Calculated properties

crystal & system & functional & remark & result \\
\hline
nitrogen on the oxygen site near the interface of SiO2 on polar-face GaN & 1.3 Å into the amorphous SiO2 from interface 1, the Ga face, (0001), of GaN against SiO2, at a site bonded to 1 Ga + 1 Si & TASK & one site in one model; a metastable level in HSE06; the same calculation in HSE06 missed its lab check & +1/0 CTL relative to the GaN VBM 0.65 eV \\
Si₂=Se• centre in place of the Si₂=N• dangling bond near the interface of Si3N4 on the polar faces of GaN & 2.5 Å into the amorphous Si3N4 from interface 2, the N face, (000-1), of GaN against Si3N4 & r2SCAN & one site in one model; the same calculation in HSE06 missed its lab check & +1/0 CTL relative to the GaN VBM 1.12 eV \\
C on N's site near the interface of pseudomorphic Al0.25Ga0.75N on GaN(0001) & 4.2 Å into the GaN from interface 1, the Ga face, (0001), of GaN against Al0.25Ga0.75N & r2SCAN & one site in one model; one charge is only metastable; the same calculation in HSE06 missed its lab check & +1/0 CTL relative to the GaN VBM -0.12 eV \\
oxygen vacancy (V_O) in the vicinity of the Al2O3/GaN(0001) interface & 1.1 Å into the amorphous Al2O3 from interface 2, the N face, (000-1), of GaN against Al2O3 & TASK & one site in one model; one charge is only metastable; the defect moves or rebonds away from this site; the same calculation in HSE06 missed its lab check & 0/-1 CTL relative to the GaN VBM 3.39 eV; -1/-2 CTL relative to the GaN VBM 3.79 eV \\
nitrogen vacancy (V_N) in the vicinity of the Al2SiO5/GaN(0001) interface & 0.8 Å into the GaN from interface 2, the N face, (000-1), of GaN against Al2SiO5 & HISS & one site in one model; one charge is only metastable; includes a wider rearrangement of the stack; the same calculation in HSE06 missed its lab check & 0/-1 CTL relative to the GaN VBM 4.12 eV \\
Ga vacancy (V_Ga) near the heterojunction of pseudomorphic Al0.5Ga0.5N with GaN(0001) & 1.6 Å into the Al0.5Ga0.5N from interface 1, the Ga face, (0001), of GaN against Al0.5Ga0.5N, at a site bonded to 4 N & TASK & one site in one model; the same calculation in HSE06 missed its lab check & 0/-1 CTL relative to the GaN VBM 0.83 eV; -1/-2 CTL relative to the GaN VBM 1.25 eV; -2/-3 CTL relative to the GaN VBM 1.66 eV \\
nitrogen vacancy (V_N) in the vicinity of the HfO2/GaN(0001) interface & 6.2 Å into the GaN from interface 2, the N face, (000-1), of GaN against HfO2, at a site bonded to 4 Ga & HISS & one site in one model; the same calculation in HSE06 missed its lab check & +3/+1 CTL relative to the GaN VBM 1.02 eV; +1/0 CTL relative to the GaN VBM 3.62 eV; 0/-1 CTL relative to the GaN VBM 3.61 eV \\